First-principles data

the gas-phase dissociation AsOCl2 → AsOCl + Cl; PBE0-D3(BJ)//ωB97X-D3(BJ) (remark: not checked against measurements); bond dissociation energy at 0 K 1.46 eV
the gas-phase dissociation AlBr3(PMe3) → AlBr3 + PMe3; r²SCAN-D4//ωB97X-D3(BJ) (remark: not checked against measurements); bond dissociation energy at 0 K 1.65 eV
cleavage of the SbF2–H bond in gas-phase SbHF2; r²SCAN-D4//ωB97X-D3(BJ) (remark: not checked against measurements); bond dissociation energy at 0 K 2.63 eV
gas-phase dissociation Mo(allyl)2 → Mo(allyl) + allyl; ωB97M-V//ωB97X-D3(BJ) (remark: not checked against measurements; a ground state's spin is unsure); bond dissociation energy at 0 K 3.16 eV